Simulation summary

Cu1 Mg2 Sc1 (space group C2/m, #12)
functional: DFT-LDA
density of states within about 0.4 eV of the Fermi level: 0.690 states/eV per atom

Pt4 Ta1 (space group I4/m, #87)
functional: r²SCAN
density of states within about 0.4 eV of the Fermi level: 0.933 states/eV per atom
shear modulus (Hill average): 96.26 GPa
Young's modulus (Hill average): 258.7 GPa
elastic constant C11: 388.3 GPa
elastic constant C12: 203.8 GPa
elastic constant C13: 230.9 GPa

Co7 Ni5 Pd2 (space group P3m1, #156), Al substituting for Co ($\mathrm{Al_{Co}}$) (site 6 of 7), Al doping level: 14.3%
functional: r²SCAN
density of states within about 0.4 eV of the Fermi level: 1.020 states/eV per atom
spin polarisation near the Fermi level: -69.06 %
net spin moment of the cell: 14.29 μB
largest spin moment on one atom: 1.894 μB

C1 Hf3 N2 (space group P4/mmm, #123), neutral missing N atom ($\mathrm{V_{N}}$) (site 2 of 3), periodic cell with 48 atoms
functional: r2SCAN+SOC
density of states within about 0.4 eV of the Fermi level: 0.244 states/eV per atom

Al4 Ca2 Ga3 Zn1 (space group P-4m2, #115)
functional: r²SCAN
remark: doubtful
density of states within about 0.4 eV of the Fermi level: 0.210 states/eV per atom

Sc2 Se1 Sn1 (space group R-3m, #166)
functional: DFT-LDA
density of states within about 0.4 eV of the Fermi level: 0.678 states/eV per atom

Au1 Mn2 Zr3 (space group P4/mmm, #123), neutral Mn antisite on the Zr site ($\mathrm{Mn_{Zr}}$) (13-fold site), periodic cell with 24 atoms
functional: r²SCAN
density of states within about 0.4 eV of the Fermi level: 0.873 states/eV per atom
spin polarisation near the Fermi level: -24.29 %
net spin moment of the cell: 21.52 μB
largest spin moment on one atom: 3.981 μB

In1 Ir1 Y2 (space group P4/mmm, #123), Hg substituting for In ($\mathrm{Hg_{In}}$), 1-in-8 replacement
functional: r2SCAN+SOC
density of states within about 0.4 eV of the Fermi level: 0.532 states/eV per atom

Ga4AlAsSb4 (space group R3m)
functional: DFT-LDA
density of states within about 0.4 eV of the Fermi level: 0.054 states/eV per atom

Ga1 In2 Mg6 (space group Immm, #71)
functional: MS-PBEl
density of states within about 0.4 eV of the Fermi level: 0.354 states/eV per atom

Bi2Te3-type In$_2$Te$_3$, I substituting for Te ($\mathrm{I_{Te}}$) (6-fold site), 1-in-21 replacement
functional: SG4
remark: doubtful: the result may owe much to the strain of another method's geometry
density of states within about 0.4 eV of the Fermi level: 0.183 states/eV per atom

Hf6NbC4N3 (space group Cm), neutral C vacancy (site 3 of 4), 42-atom cell
functional: GGA-PBEsol
density of states within about 0.4 eV of the Fermi level: 0.237 states/eV per atom